The reaction O-H* + Ti(OEt)4 → O-Ti(OEt)3* + EtOH (first ligand exchange) on hydroxylated anatase TiO2(001) surface with a terminal OH density of 4.7 nm⁻² (surface cell area 1.28 nm²) was studied in rev-vdW-DF2//r2SCAN+rVV10 (remark: not checked against measurements; other bonds change too; the path is probably at a poor site), where its reaction energy from separated reactants to separated products equals -0.78 eV and its desorption energy E_des (gaseous product) equals 0.50 eV. Within HISS + one-dimensional multiphonon theory with HSE06 coupling, Li_{Zn}–Li_{Zn} in ZnGaInO4 (space group #10) (ordered cations, spin moment of 1 μB in the -1 charge state and 0 μB in the -2 charge state) (remark: the pair isn't bound at some charges; the carrier changes its orbital on the way; from an extrapolated curve; other routes probably dominate; such values missed their lab check badly, and real capture can be far faster) is found to have a σp(T = 300 K) for direct multiphonon capture of a hole at a defect of charge -2 of 1.8e-15 cm².